Calculated properties

At the GGA-PBE level, Al3NP2 (space group P3m1) (+3% isotropic strain within the (0001) plane) shows an a of 3.744 Å, a cell length c of 8.887 Å, a density of 2.415 g/cc, an average nearest-neighbour interatomic distance of 2.169 Å, a shortest P–neighbor distance in the first coordination shell of 2.329 Å and a maximum first-shell P–neighbour separation r_max of 2.369 Å.

According to GGA-PBEsol, an isolated sheet of In3GaSe3S (ε_biax = -0.75% in plane) has an average nearest-neighbour interatomic distance of 2.513 Å, an out-of-plane distance between the outermost atoms of 5.268 Å, a shortest Se–neighbor distance in the first coordination shell of 2.488 Å and a maximum first-shell Se–neighbour separation r_max of 2.663 Å.